Computed values

[HSE06] Ti2Cd (I4/mmm): DOS near EF (about ±0.4 eV) = 0.432 states/eV per atom
[r2SCAN] ScTi2Co (P21/m): DOS near EF (about ±0.4 eV) = 1.200 states/eV per atom